First-principles data

compound, symmetry, functional, calculated lowest direct bandgap [eV]
tetragonal Cd5Tl2Se8, I-4m2, DFT-HSE06, 1.08